Computed values

When CuInSiS4 (space group I-4) is calculated with r2SCAN+rVV10, the volume is 21.4 Å³ per atom.
We ran r2SCAN+U on Mg13Mn17O48 (space group #2) and found that its volume is 10.6 Å³ per atom.
We ran r2SCAN+rVV10 on RbTcO3 (space group #221) and found that its volume is 12.1 Å³ per atom.
When Co2Zn2B (space group #12) is calculated with LDA, the volume is 10.2 Å³ per atom.